DFT results

r2SCAN+rVV10 predicts that ZrCu2Zn (space group Fm-3m) has a density of 8.15 g/cm³, an energy above competing phases of -2 meV/atom, a cohesive energy of 4.23 eV/atom and a states at Fermi level of 0.30 per eV per atom.
DFT-r2SCAN gives tetragonal YCo$_2$Ge$_2$ (space group I4/mmm, tetragonal) a density of 7.54 g/cm³.
optB86b-vdW gives tetragonal AlPS$_4$ (space group I$\bar{4}$, tetragonal) a density of 2.34 g/cm³ and an energy above competing phases of -4 meV/atom.
DFT-r2SCAN gives ThCr2Si2-type SrPd2Sb2 (space group I4/mmm) a density of 7.60 g/cm³, an energy above competing phases of 12 meV/atom, a cohesive energy of 3.83 eV/atom and a states at Fermi level of 0.36 per eV per atom.
DFT-r2SCAN gives hexagonal CsBaAu$_4$ (space group P6/mmm, hexagonal) a density of 9.46 g/cm³, an energy above competing phases of 1 meV/atom, a cohesive energy of 3.30 eV/atom and a states at Fermi level of 0.25 per eV per atom.
DFT-r2SCAN predicts that tetragonal Cs$_2$ZrS$_2$Cl$_2$ (space group I4/mmm, tetragonal) has a density of 3.66 g/cm³, an energy above competing phases of 44 meV/atom and a cohesive energy of 4.23 eV/atom.
DFT-r2SCAN gives tetragonal LaYS (space group P4/nmm, tetragonal) a density of 5.12 g/cm³, an energy above competing phases of 141 meV/atom, a cohesive energy of 5.15 eV/atom and a states at Fermi level of 0.77 per eV per atom.
DFT-r2SCAN predicts that trigonal Li$_2$ZrP$_2$ (space group P$\bar{3}$m1, trigonal) has a density of 3.25 g/cm³, an energy above competing phases of -23 meV/atom, a cohesive energy of 4.21 eV/atom and a states at Fermi level of 0.03 per eV per atom.